Simulation summary

| Formula | Space group | Case | Functional | Remark | Result |
|---|---|---|---|---|---|
| amorphous indium gallium zinc oxide with an atomic ratio of In:Ga:Zn = 4:1:1 | - | In atom (neighbours O at 2.07, 2.08, 2.16, 2.18, 2.51 and 2.60 Å; nearest metal Zn at 3.01 Å; 6.13 Å from the defect) at an O vacancy holding one H (charge 0; as H on metal; the missing O was bonded to 3 In; nearest metals In at 1.9 Å, In at 2.3 Å, In at 2.8 Å, In at 3.1 Å and Ga at 3.1 Å) | HSE06 on r2SCAN geometries | a learned potential made the glass; the structure isn't a minimum in HSE06; this form is never the stable one in HSE06 | net s spin on the atom (in its PAW sphere) 0.003 electrons; net p spin on the atom (in its PAW sphere) 0.001 electrons; net d spin on the atom (in its PAW sphere) 0.000 electrons |
| chlorinated monoclinic HfO2(-111), with 9.2 Cl per nm² | - | reaction Hf(CNCH3)* + CNCH3(g) → Hf(CNCH3)2* at a top Hf atom (originally bonded to 4 O and 3 Cl), 1.31 nm² cell | RPBE//r2SCAN+rVV10 | not checked against measurements; a state may be metastable; includes the strain of a crowded layer; may include a rearrangement of the surface | reaction energy of the ligand's uptake 0.30 eV |
| excess Ru atom in non-crystalline Y<sub>2</sub>O<sub>3</sub> | - | charge +2, mean over cells | DD-PBE0 on r2SCAN geometries | not checked against measurements; a learned potential made the glass; may be too low, as a lower state was found; a lower path may be missing | barrier to migrate 10 Å from its lowest site 3.47 eV |
| monoclinic zirconia | - | scandium-for-zirconium substitution, net spin 1 μB at charge 0 and 0 μB at charge -1 | r2SCAN meta-GGA | the same atoms are lower as another defect; depends on the cell's size | mass-weighted displacement ΔQ between the charge states (0/-1) 0.53 amu^½ Å; largest displacement of an atom between the charge states (0/-1) 0.02 Å |
| Ge | Fd-3m | ordered alloy with P on 1 of 16 Ge sites, neutral Ge15P cell of symmetry R3m, in tension along [111], other stresses relaxed | DFT (PBEsol) | - | true tensile stress (at 1% tensile strain) 0.93 GPa; true tensile stress (at 2.5% tensile strain) 2.47 GPa; true tensile stress (at 5% tensile strain) 4.97 GPa; true tensile stress (at 7.5% tensile strain) 7.27 GPa; true tensile stress (at 10% tensile strain) 9.22 GPa; true tensile stress (at 12.5% tensile strain) 10.7 GPa |
| gas-phase DI process e⁻ + La(NCO)<sub>3</sub> → 2e⁻ + La(NCO)<sub>2</sub>⁺ + NCO | - | - | B2GP-PLYP-D3(BJ)//ωB97X-D3(BJ) | not checked against measurements | thermochemical threshold energy at 0 K 11.08 eV |
| the gas-phase protolysis AlCl3 + HBr → AlBrCl2 + HCl | - | - | ωB97X-D3(BJ) | - | reaction entropy at 298 K and 1 bar 8.3 J/(mol K); zero-point contribution to the reaction enthalpy 0.8 kJ/mol |
| the gas-phase reaction ZnCl(OAc) → ZnCl + OAc | - | - | a collision-limit estimate on CCSD(T)//PBE0-D3(BJ) | not checked against measurements; the program warned about an electronic state | log10 of an upper bound on the high-pressure rate constant in s⁻¹ (200 °C) -31.0; log10 of an upper bound on the high-pressure rate constant in s⁻¹ (300 °C) -22.4; log10 of an upper bound on the high-pressure rate constant in s⁻¹ (400 °C) -16.3 |
| interstitial hydrogen in amorphous indium lanthanum oxide (In:La = 5:1) | - | charge -1, as a hydroxyl whose O is bonded to In at 2.09 Å, In at 2.19 Å, In at 2.29 Å, with the next O 1.78 Å from H | r2SCAN meta-GGA | a learned potential made the glass; this method's wavenumbers just missed their lab check | harmonic O-H stretch wavenumber 3328 cm-1; O-H bond length 0.985 Å; Bader charge of H 0.59 e |
| amorphous indium gallium zinc oxide with an atomic ratio of In:Ga:Zn = 1:4:1 | - | O atom (bonded to 2 Ga and 1 Zn; 3.60 Å from the defect) at interstitial H (charge -1; as a hydroxyl; nearest metals Ga at 2.4 Å, In at 2.7 Å, Ga at 3.0 Å, Ga at 3.3 Å and Ga at 3.4 Å) | r2SCAN meta-GGA | such values missed their lab check; a learned potential made the glass; metals trap two of the electrons, and in HSE06 such forms are almost never as stable as charge +1; includes a lasting rearrangement of the glass | quadrupole coupling C_Q of ¹⁷O 3.25 MHz; field-gradient asymmetry η 0.50 |
| amorphous indium gallium oxide with an atomic In:Ga ratio of 2:1 | - | In atom (with a share of the trapped electrons; neighbours O at 2.17, 2.19, 2.24 and 2.30 Å; nearest metal In at 2.86 Å; 5.88 Å from the defect) at interstitial H (charge -1; as a hydroxyl; nearest metals In at 2.6 Å, In at 2.6 Å, In at 2.8 Å, In at 2.9 Å and In at 3.3 Å) | r2SCAN meta-GGA | not checked against measurements; a learned potential made the glass; metals trap two of the electrons, and in HSE06 such forms are almost never as stable as charge +1; without the cell's charged background, about 0.2 eV higher per unit of positive charge; with the core hole its sign may differ | initial-state In 1s binding-energy shift (relative to its element's mean in the defect-free film) 0.21 eV; initial-state In 1s binding-energy shift (relative to the same atom without the defect) 0.07 eV |
| zinc-blende GaAs | F-43m | interstitial Pt, charge +1, spin 1/2, about C1 symmetry, nucleus: Ga with 3 As at 2.40 to 2.57 Å and 1 Pt at 2.43 Å, 3.0 Å from the atom with the most spin | DD-PBE0 on HSE06 geometries | the isotropic part lacks core polarization | isotropic ⁶⁹Ga hyperfine coupling a 54.1 MHz; axial ⁶⁹Ga hyperfine coupling b (A∥ = a + 2b) 5.11 MHz |
| zinc-blende SiGe | F-43m, No. 216 | manganese-for-silicon substitution, an ordered alloy, charge 0, spin 3/2, about C3v symmetry, nucleus: Si with 4 Ge at 2.37 to 2.40 Å, 4.01 Å from the atom with the most spin, mean of 3 alike | DD-PBE0 on HSE06 geometries | may be spin-contaminated; sensitive to the k-mesh; the isotropic part lacks core polarization | isotropic ²⁹Si hyperfine coupling a -8.39 MHz; axial ²⁹Si hyperfine coupling b (A∥ = a + 2b) -0.90 MHz |
| bare α-Al2O3(1-102) | - | ordered monolayer of the sulfonic acid C18H38O3S (R-SO3H → RSO3* + H*, R = octadecyl, H* on a surface anion), 2.74 molecules per nm², 2 per cell | optB88-vdW on rev-vdW-DF2 geometries | this kind of calculation missed its lab check; such changes were mostly too negative | change in work function on coating (the step in the vacuum level, with no band bending) -0.83 eV |
| ring fragment cyclo[C(CH<sub>3</sub>)(NCH<sub>3</sub>)N(CH<sub>3</sub>)Si] on Ni/Si-terminated NiSi(010), axes b < a < c | - | - | optB88-vdW//rev-vdW-DF2 | the same calculation in rev-vdW-DF2 missed its lab check; a bond is so stretched that an adsorbate may be little more than its pieces; some starts fell apart, so it may be short-lived | formation energy (against CH4(g), NH3(g), SiH4(g) and H2(g)) 2.86 eV |
| HF-induced splitting of Si(OH)<sub>2</sub>F-OSi(OH)<sub>3</sub> (SiO<sub>2</sub> model cluster) at its Si–O bond under aqueous conditions | - | 6 further explicit waters, etchant at 1 mol/L, an alternative to the lowest path found, associative path | LC-ωPBE-D3(BJ)/SMD//B3LYP-D4 | this method missed its lab check | Gibbs energy barrier at 25 °C (largest rise from the reactants or any minimum reached first) 43.6 kJ/mol |
| GaN(0001) with its top Ga layer fully capped by OH and H<sub>2</sub>O in a 3:1 ratio | - | C atom (in C5HF6O2, which has no bond to the surface; bonded to H and 2 C) of reacted hexafluoroacetylacetone (enol) (split into C5HF6O2 (with no bond to the surface) and H (on O)), coverage 0.95 per nm² | PBEsol ΔSCF on r2SCAN+rVV10 geometries | not checked against measurements; the slab has an unscreened polarization field; the surface is metastable, as it has a lower form; other products may be lower | core-level C 1s binding-energy shift (relative to C bonded to H and 2 C in gaseous Hhfac) -2.34 eV |
| rutile tin dioxide | P4<sub>2</sub>/mnm, No. 136 | nitrogen-for-oxygen substitution neighboring a fluorine-for-oxygen substitution, charge +1, spin 1/2, about C2v symmetry, nucleus: O with 3 Sn at 2.07 Å, 2.94 Å from the atom with the most spin, mean of 4 alike | HSE06 hybrid DFT | - | isotropic ¹⁷O hyperfine coupling a -0.18 MHz; axial ¹⁷O hyperfine coupling b (A∥ = a + 2b) -1.55 MHz; quadrupole coupling eQVzz/h of ¹⁷O 6.41 MHz; field-gradient asymmetry η 0.09; net spin on the atom (in its Voronoi cell) 0.006 electrons; net p spin on the atom (in its PAW sphere) 0.005 electrons |
| bixbyite In2O3 | Ia-3 | interstitial Ni, charge +4, no free-carrier scattering, 1e20 defects/cm³ | r2SCAN + T-matrix and Boltzmann transport | this method missed its lab check on dopants that give free carriers; the defect's scattering is probably a little low | mean phonon-defect scattering rate from the force-constant change alone (0.5 THz) 0.55 ns⁻¹; mean phonon-defect scattering rate from the force-constant change alone (1 THz) 8.8 ns⁻¹; mean phonon-defect scattering rate from the force-constant change alone (1.5 THz) 46 ns⁻¹; mean phonon-defect scattering rate from the force-constant change alone (2 THz) 180 ns⁻¹; mean phonon-defect scattering rate from the force-constant change alone (3 THz) 180 ns⁻¹; mean phonon-defect scattering rate from the force-constant change alone (4 THz) 200 ns⁻¹ |
| amorphous gallium zinc oxide with an atomic Ga:Zn ratio of 2:1 | - | Ga atom (bonded to 4 O; 2.76 Å from the defect) at interstitial H (charge -1; as H on metal; nearest metals Ga at 1.5 Å, Ga at 2.5 Å, Ga at 2.8 Å, Ga at 3.0 Å and Ga at 3.1 Å) | r2SCAN meta-GGA | not checked against measurements; a learned potential made the glass; usually not the lowest form at this charge; without the cell's charged background, about 0.2 eV higher per unit of positive charge; with the core hole its sign may differ | initial-state Ga 1s binding-energy shift (relative to its element's mean in the defect-free film) 0.01 eV; initial-state Ga 1s binding-energy shift (relative to the same atom without the defect) 0.16 eV |
| AlN (aluminum nitride) | - | scandium-for-aluminum substitution neighboring a lithium-for-aluminum substitution, charge -1, spin 1/2, about Cs symmetry, nucleus: Sc with 5 N at 2.03 to 2.78 Å, part of the defect, 2.05 Å from the atom with the most spin | HSE06 hybrid DFT | - | net spin on the atom (in its Voronoi cell) 0.002 electrons; net s spin on the atom (in its PAW sphere) -0.002 electrons; net p spin on the atom (in its PAW sphere) 0.001 electrons; net d spin on the atom (in its PAW sphere) 0.002 electrons |
| O/TiN(111) (1 ML in bulk-continuation N sites, 1/3 of the O present as OH) | - | adsorbed product of the step O-H* + SiH3(NiPr2) → O-SiH3* + HNiPr2, coverage 1.08 per nm² | r2SCAN on r2SCAN+rVV10 geometries | an idealized termination; the product may have lower forms | work function with the adsorbate 3.71 eV |
| amorphous SiO<sub>2</sub> with 4.1 OH/nm² | - | band of the Si-O stretch of OH bonded to Si (the 3rd highest in wavenumber of 3 such; 2 modes per cell) at the reacting site after the step O-SiHCl2* + H2O → O-SiHCl(OH)* + HCl (earlier: SiHCl3 binds at O-H and loses Cl as HCl), 1.5 nm² cell | rev-vdW-DF2 | one small patch, and a learned potential made the glass; the product may have lower forms | mean length of the stretching bonds 1.634 Å |
| β-Si3N4(0001) with 6.0 NH2 and 6.0 NH per nm² | - | Cl atom (in Cl4H5HfN3Ta; bonded to Ta; Cl-Ta 2.42 Å; one of 3 alike) of the adsorbed product of the step Hf-N-H* + TaCl5 → Hf-N-TaCl4* + HCl (earlier: HfCl4 binds at N-H and loses Cl as HCl, then NH3 replaces the grafted group's Cl with NH2, releasing HCl (three times)), coverage 0.67 per nm² | HSE06 ΔSCF on r2SCAN+rVV10 geometries | not checked against measurements; the product may have lower forms | core-level Cl 2p3/2 binding-energy shift (relative to Cl bonded to Ta in gaseous TaCl5, a mean over 5 such atoms) -4.04 eV |
| h-boron nitride | - | oxygen-for-nitrogen substitution neighboring an oxygen-for-nitrogen substitution, at the measured lattice, charge +1, spin 1/2, about Cs symmetry, nucleus: N with 3 B at 1.42 to 1.46 Å, 2.89 Å from the atom with the most spin, mean of 2 alike | HSE06 hybrid DFT | - | isotropic ¹⁴N hyperfine coupling a 0.29 MHz; axial ¹⁴N hyperfine coupling b (A∥ = a + 2b) -0.13 MHz; quadrupole coupling eQVzz/h of ¹⁴N 0.32 MHz; field-gradient asymmetry η 0.84; net spin on the atom (in its Voronoi cell) 0.003 electrons; net p spin on the atom (in its PAW sphere) 0.001 electrons |
| interstitial H atom near the interface of Si<sub>3</sub>N<sub>4</sub> with GaN(1-100) | - | 1.3 Å into the amorphous Si3N4 from interface 2, bonded to 1 N at charge +1, bonded to 1 Si at charge -1, Fermi level at the VBM of GaN, against H2 molecules | r2SCAN meta-GGA | one site in one model; its depth differs with its charge; not checked against measurements | formation energy (charge +1) -2.65 eV |
| amorphous indium gallium zinc oxide with an atomic ratio of In:Ga:Zn = 2:1:3 | - | In atom (with a share of the trapped electrons; neighbours O at 2.08, 2.21, 2.22 and 2.32 Å; nearest metal Zn at 2.71 Å; 2.45 Å from the defect) at an O vacancy holding one H (charge -1; as H on metal; the missing O was bonded to 2 In and 1 Ga; nearest metals Ga at 2.0 Å, In at 2.4 Å, In at 2.4 Å, Zn at 3.1 Å and Ga at 3.1 Å) | HSE06 on r2SCAN geometries | such values missed their lab check, which had only other elements; a learned potential made the glass; it may ionize in a larger cell; metals trap two of the electrons, and in HSE06 such forms are almost never as stable as charge +1; includes a lasting rearrangement of the glass | quadrupole coupling C_Q of ¹¹⁵In -176 MHz; field-gradient asymmetry η 0.65 |
| pristine (111) facet of Ir | - | ordered monolayer of the phosphonic acid C6H7O3P (R-PO(OH)2 → RPO3H* + ½ H2, R = phenyl), 3.93 molecules per nm², 2 per cell | BEEF-vdW on rev-vdW-DF2 geometries | not checked against measurements | work function of the uncoated surface 5.73 eV |
| CoSi (cobalt monosilicide) | P2<sub>1</sub>3, No. 198 | bound I–vacancy pair, with the vacancy on the Co site,, I next to 6 Co and 7 Si, one Si atom moved from its own site to a site of Co | r2SCAN meta-GGA | not checked against measurements; the small cell strains the interstitial, raising its energy | binding energy of interstitial I to the vacancy (positive if they attract, without zero-point energy) 3.56 eV; binding energy of interstitial I to the vacancy (positive if they attract, with zero-point energy) 3.56 eV |
| zircon (ZrSiO<sub>4</sub>) | - | missing oxygen atom neighboring a fluorine-for-oxygen substitution, charge 0, spin 1/2, about Cs symmetry, nucleus: Zr with 7 O at 2.08 to 2.29 Å and 1 F at 2.09 Å, 4.37 Å from the atom with the most spin | HSE06 hybrid DFT | not checked against measurements; this charge is never the stable one | quadrupole coupling eQVzz/h of ⁹¹Zr -20.4 MHz; field-gradient asymmetry η 0.12 |
| SiH<sub>4</sub> on Si-terminated IrSi(011) (cell axes b < a < c) pre-covered with 8.9 Cl/nm² | - | 1.57 nm² cell | r2SCAN+rVV10//rev-vdW-DF2 | the same calculation in rev-vdW-DF2 missed its lab check on clean surfaces | adsorption energy (negative if bound) -0.18 eV |
| HfZrO<sub>4</sub> (HZO) | P-1, No. 2 | interstitial gold atom, an ordered alloy | HSE06 hybrid DFT | - | distance from the Au atom to its nearest neighbour, O (charge +3) 1.96 Å; distance from the Au atom to its nearest neighbour, O (charge +1) 2.05 Å; distance from the Au atom to its nearest neighbour, O (charge -1) 2.20 Å |